Calculated properties

Al1 Au1 Li1 Sc1 [#216] by PBEsol -> cell volume per atom 16.1 Å³ per atom